Simulation summary

InAs incorporating 47% GaAs and 10^18.5 zinc atoms per cm³, grown at 600 °C with anion share 0.6 under a hydrogen pressure of 10^−1 bar and subsequently heat-treated at 400 °C by VASP (PBEsol with hybrid band edges) -> log10 p (cm^-3) 18.50, thermal ionisation energy of the acceptor 0.0190 eV, log₁₀(compensating charge density/cm⁻³) 15.01, supersaturation (μ − μ_sat) -0.372 eV
GaAs incorporating 50% GaP and 10^18.5 magnesium atoms per cm³, grown at 1000 °C with anion share 0.78 under a hydrogen pressure of 10^−2 bar and subsequently heat-treated at 500 °C by VASP (PBEsol with hybrid band edges) -> log10 p (cm^-3) 18.48, log10 of the solubility limit in cm⁻³ 18.90, supersaturation (μ − μ_sat) -0.197 eV